At the DFT (r2SCAN) level, Rb2KHg3F12 (space group P-1) shows an average QTAIM charge of Rb of 0.94 e, an average QTAIM charge of K of 0.91 e, an average QTAIM charge of Hg of 1.59 e and an average QTAIM charge of F of -0.63 e. At the DFT (r2SCAN) level, Tl2BaPaF8 (space group I-4m2) shows an average QTAIM charge of Tl of 0.89 e, an average QTAIM charge of Ba of 1.74 e, an average QTAIM charge of Pa of 2.94 e and an average QTAIM charge of F of -0.81 e. According to r²SCAN+rVV10, TlCuPuSe<sub>2</sub>S (space group P2<sub>1</sub>/m, no. 11) has an average QTAIM charge of Tl of 0.62 e, an average QTAIM charge of Cu of 0.38 e, an average QTAIM charge of Pu of 1.82 e, an average QTAIM charge of Se of -0.86 e and an average QTAIM charge of S of -1.11 e. At the r²SCAN+rVV10 level, CsPuAu<sub>2</sub>Sb<sub>2</sub> (space group P-3m1, no. 164) shows an average QTAIM charge of Cs of 0.73 e, an average QTAIM charge of Pu of 1.57 e, an average QTAIM charge of Au of -0.83 e and an average QTAIM charge of Sb of -0.32 e.